Simulation summary

interstitial Mo in amorphous SiOCN containing 11% H (charge 0, mean over cells' lowest sites) was studied in r2SCAN+rVV10 on r2SCAN geometries (remark: not checked against measurements; the glass is a bond-switching model), where its solution energy (against bulk Mo) equals 3.58 eV and its solution energy (against a free Mo atom) equals -2.40 eV.
W_i in amorphous TaB2 (relaxed from the largest voids, mean over sites) was studied in RPBE on r2SCAN geometries (remark: not checked against measurements; a learned potential made the glass; the glass settled further at some sites), where its solution energy (against bulk W) equals 0.52 eV.
Within r2SCAN, Si substituting for Al (Si_Al) in copper dialuminide [I4/mcm, #140] (remark: not checked against measurements) is found to have a solution energy (against bulk Si and bulk Al) of 0.53 eV.
Al_i in amorphous MoN (relaxed from the largest voids, mean over sites) was studied in PBEsol on r2SCAN geometries (remark: not checked against measurements; a learned potential made the glass), where its solution energy (against bulk Al) equals -1.31 eV.